Computed values

At the HSE06 at r2SCAN's lattice level, the complex formed by a nitrogen substitutional on oxygen and an oxygen vacancy in cuprite (cuprous oxide) (charge -1, Cs but nearly C3v symmetry) (remark: the structure may be metastable in r2SCAN) shows a mean separation of the defect's nitrogen atom from 4 neighbouring copper atoms of 1.808 Å.